C1 Co1 Mn1 Se1 [No. 31] by DFT-PBEsol -> net magnetic moment μ 0.5 μB per atom
Cd4HgSe5 [P63mc] by MACE-MPA-0+D3(BJ) (machine-learned potential) -> lowest optical phonon frequency at Γ (imaginary shown as negative) 10.78 cm-1
ordered NiGe$_{0.125}$Si$_{0.875}$ [No. 6], +2% biaxial strain parallel to (100) by DFT-PBEsol -> average volume per atom 12 Å3/atom
ordered PtGe$_{0.25}$Si$_{0.75}$ [No. 4] by PET-OMat-S (machine-learned potential) -> G$_{VRH}$ 55.68 GPa, E$_{VRH}$ 149.1 GPa, VRH Poisson's ratio 0.339, longitudinal sound velocity v$_l$ (polycrystalline) 4.297 km/s, polycrystalline shear wave velocity 2.123 km/s, Θ$_D$ (elastic) 283.1 K
Ba3 P4 [No. 43] by DFT-r2SCAN -> formation enthalpy -1.2 eV atom⁻¹
C5 Ge1 Si5 Sn1 [No. 8], +1% biaxial strain parallel to (001) by vdW-DF-cx -> calculated energy band gap 0.0 eV
ordered WS$_{0.5}$Se$_{1.5}$, two-dimensional structure, uniaxial strain of +3% in the sheet plane, transverse to the shortest primitive vector by SCAN (remark: doubtful) -> ionization potential (IP) 5.3 eV
Mn1 N1 V1 [No. 119] by DFT-PBEsol -> calculated energy band gap 0.0 eV